| Compound | System | Method | Remark | Core-level Si 2p binding-energy shift (relative to the same atom without the defect) [eV] | Initial-state part of the Si 2p shift (relative to the same atom without the defect) [eV] | Final-state (screening) part of the Si 2p shift (relative to the same atom without the defect) [eV] |
|---|---|---|---|---|---|---|
| SiO2 on Si(001) | Si atom (bonded to 1 O at 1.64 Å and 3 Si at 2.40 to 2.58 Å; 1.3 Å from the defect's centre; 0.6 Å into the Si from the interface) at an O vacancy (charge 0; 0.3 Å into the Si from the interface) in a stack | PBEsol ΔSCF on HSE06 geometries | atoms' shifts narrowly missed their lab check; one small model of the interface; the frozen core made Si's shifts 12% too large in test molecules | -0.64 | -0.20 | -0.44 |